DFT results

compound	symmetry	case	method	surface energy σ [J m-2]
Ca2OsAl3	P63/mmc	(11-20) surface	r2SCAN meta-GGA	1.14